ωB97M-V/SMD//B3LYP-D4 run on first intermediate in the aqueous cleavage of the Ge-Ge bond of Ge(OH)3-GeH3 (a cluster model of germanium) by water (helped by H3PO4), 3 further explicit waters, etchant at 1 mol/L, associative path; at this point: adduct finished: Ge-Ge Wiberg bond order (bond to the leaving group) = 0.91, intrinsic atomic orbital charge on the central Ge = 1.30 e, intrinsic atomic orbital charge on the leaving Ge = 0.33 e
ωB97M-V/SMD//B3LYP-D4 run on the first transition state in the aqueous cleavage of the Ge-Ge bond of Ge(GeH3)(OH)2-GeH3 (a cluster model of germanium) by HF2⁻, 4 further explicit waters, etchant at 1 mol/L, associative path; at this point: Ge-F forms finished: Ge-Ge Wiberg bond order (bond to the leaving group) = 0.92, intrinsic atomic orbital charge on the central Ge = 0.95 e, intrinsic atomic orbital charge on the leaving Ge = 0.23 e, Ge-F Wiberg bond order (forming bond) = 0.09